hybrid DFT (HSE06) run on PbO (P4/nmm, tetragonal) finished: theoretical band gap = 2.23 eV [lab value: band gap = 1.96 eV (α, direct)]
DFT (r2SCAN) run on CdGa₄As₄S (11-20) (R3m, rhombohedral) finished: surface energy = 0.65 J/m²
DFT (r2SCAN) run on ordered Cu₃Sn₀.₅Ge₀.₅ (010) (Pmm2, orthorhombic) finished: surface energy = 1.13 J/m²
r2SCAN+U run on Sr₄CaMg₄Co₃(PO₄)₈ (P1, triclinic) finished: shear modulus = 41 GPa, Young's modulus = 107 GPa
DFT (r2SCAN) run on MgAl₂O₄ (P2₁/c, monoclinic) finished: bulk modulus = 106 GPa [lab value: MgAl2O4 (spinel, Fd-3m): bulk modulus = 196 GPa]
DFT (r2SCAN) run on UCoAl (P-62m, hexagonal) finished: energy of formation = -0.29 eV per atom
DFT (r2SCAN) run on ZrWTc₂ (100) (Fm-3m, cubic) finished: work function = 3.52 eV
DFT (r2SCAN) run on Tb₃PSe₂ (Immm, orthorhombic) (remark: 4f moments left out) finished: net moment = 0.00 μB per atom
a search for surface states (r2SCAN+rVV10) run on LuAgSe2 (P212121) (remark: may differ on a face or cut of like energy) finished: theoretical semilocal surface band gap = 1.52 eV
DFT (r2SCAN) run on NdNi₂Si₂ (I4/mmm, tetragonal) (remark: 4f moments left out) finished: net moment = 0.00 μB per atom
DFT (r2SCAN) run on Pt₇ZnGe₂ (I4/mmm, tetragonal) finished: energy of formation = -0.40 eV per atom
r2SCAN+U run on Mg₂GeO₄ (211) (Fd-3m, cubic) finished: surface energy = 1.90 J/m²
r2SCAN+rVV10 run on Mg₂CdZnS₄ (110) (I-42m, tetragonal) finished: surface energy = 0.71 J/m²
DFT (r2SCAN) run on La₃SnO₂ (001) (I4/mmm, tetragonal) finished: work function = 2.51 eV
DFT (r2SCAN) run on LuTa₃O₉ (Pnma, orthorhombic) finished: theoretical band gap = 3.23 eV
DFT (r2SCAN) run on SrPd₄Pb₂ (I4/mcm, tetragonal) finished: density = 10.31 g/cm³, energy above competing phases = -6 meV/atom, cohesive energy = 3.90 eV/atom, states at Fermi level = 0.43 per eV per atom